Calculated properties

Ni2Ge (P-62m, No. 189), neutral V_Ge defect (site 1 of 2), 27-atom supercell, Ge-rich conditions | GGA-PBEsol | E_f 2.6 eV
Hf2TiC2(001) surface (C2/m, No. 12), d_slab = 17.6 Å | HSE06 | theoretical band gap 0.0 eV
ordered Si0.5Sn0.5(11-20) surface (P63mc, No. 186), 8.4 Å thick hydrogen-passivated film | LDA | ionisation energy 4.8 eV
SnGe4Se4Te (Cm), neutral Ge vacancy (site 4 of 4), 30-atom cell, from the pure elements | HSE06 (remark: doubtful: it includes the strain energy of another functional's geometry) | E_f -0.2 eV